DFT-r2SCAN predicts that Fe2 Mn4 Si3 [Amm2] has a magnetic moment of 1.80 μB/atom.
DFT-r2SCAN predicts that Cr1 Cu1 Se2 [R3m] has a K0 of 83 GPa.
DFT-PBE predicts that L10 TiGa [P4/mmm] has an atomic volume of 15.8 A^3/atom.
DFT-r2SCAN gives LiMnIO6 [P312] a theoretical density of 4.72 g/cc and an energy of cohesion of 3.78 eV/atom.